DFT results

We ran r²SCAN on FePd5Sb (P4/mmm) (-0.75% uniaxial strain along [110]) and found that its magnetic moment is 0.00 μB per atom.
When rhombohedral SnIn2Pd4Ca (R-3m) is calculated with HSE03, the volume is 18.6 Å³ per atom.
When tetragonal IrHf (P4/mmm) is calculated with r²SCAN, the density of states within about 0.2 eV of the Fermi level is 0.686 states/eV per atom, the mean Fermi velocity is 5.234 10⁵ m/s, the shear modulus (Hill average) is 72.13 GPa, the Young's modulus (Hill average) is 195.4 GPa, the elastic constant C11 is 320.3 GPa and the elastic constant C12 is 146.1 GPa.
When Tl2VSCl5 (I4mm) (on the lattice of Tl2TaSCl5) is calculated with r²SCAN, the electron effective mass is 1.98 electron masses.